First-principles data

Crystal  Case  Method  Remark  Result
(101)-oriented α-cristobalite SiO2 with a single-silanol surface concentration of 4.9 × 10¹⁴ cm⁻²  Si atom (in C2H6Si; bonded to 2 C, and to O of the surface) of the adsorbed product of the step O-SiMe2(NMe2)* + H → O-SiMe2* + HNMe2 (earlier: SiMe2(NMe2)2 binds at O-H and loses NMe2 as HNMe2), coverage 0.61 per nm²  PBEsol ΔSCF on r²SCAN+rVV10 geometries  not checked against measurements; the product may have lower forms  Si 2p3/2 binding energy shift with respect to Si bound to 2 N and 2 C in gas-phase bis(dimethylamino)dimethylsilane 1.05 eV
Ru(0001) with one hcp-bound O atom per four top-layer Ru atoms (2×2 periodicity)  Si atom (in H4NSi3; bonded to 2 H and N, and to Ru of the surface) of reacted trisilylamine (split into H4NSi3 (on O and Ru) and 5 × H (on Ru)), coverage 0.99 per nm²  PBEsol ΔSCF on r²SCAN+rVV10 geometries  not checked against measurements; other products may be lower  shift in Si 2p3/2 binding energy from that of Si bonded to 3 H and N in SiH3(NSi2H6) vapor, after adding the surface's pre-adsorption work function -2.10 eV